First-principles data

Calculations on a native Al interstitial in aluminum nitride AlN (charge state 0, Cs symmetry) with RPBE at r²SCAN's lattice yield a bond length Al-N (the shortest at the defect, 72-site cell, one k-point) of 1.853 Å.